{"compound": "AuCu3-type YIn3", "space_group": "Pm-3m", "system": "at 4 GPa", "method": "PBEsol", "electron-phonon coupling constant λ": 0.396, "electrons' mean free path at 300 K [nm]": 11.20}
{"compound": "fcc scandium dihydride", "method": "r2SCAN", "electron-phonon coupling constant λ": 0.319, "electrons' mean free path at 300 K [nm]": 8.601}